Calculated properties

Q: What does r2SCAN+rVV10 shifted to the HSE06 gap give for C32H28Cl4CuN6O2 in P-1?
A: The long-wavelength index of refraction is 1.73, the ε_inf is 2.99, the refractive index at 589 nm is 1.76, the long-wavelength refractive-index anisotropy is 0.241, the optical anisotropy Δn (589 nm) is 0.260 and the V-number is 31.

Q: What does r2SCAN+rVV10 shifted to the HSE06 gap give for Cs3TlO2 in Pmmn, orthorhombic?
A: The long-wavelength index of refraction is 2.09, the ε_inf is 4.35, the refractive index at 589 nm is 1.98, the long-wavelength refractive-index anisotropy is 0.043, the optical anisotropy Δn (589 nm) is 0.751 and the threshold energy for direct absorption of 1 per micrometer is 1.58 eV.